Computed values

Compound & Case & Theory & Remark & Site-projected s spin magnetisation (PAW sphere) [electrons] & p-projected spin density integrated over the atomic PAW sphere [electrons] & Spin-up minus spin-down d occupation in the atom's PAW sphere [electrons] \\
\hline
InGaZnO$_4$ in a low-density amorphous state at 4.75 g/cm³ & Ga atom (neighbours O at 1.82, 1.84, 1.97 and 2.02 Å; H at 1.95 Å; nearest metal Zn at 2.89 Å; 1.95 Å from the defect) at interstitial H (charge 0; as H on metal; nearest metals Zn at 1.7 Å, Ga at 2.0 Å, Zn at 3.3 Å, Zn at 3.7 Å and In at 3.7 Å) & r2SCAN & a learned potential made the glass; the structure isn't a minimum in HSE06; this form is never the stable one in HSE06 & -0.006 & -0.001 & 0.013 \\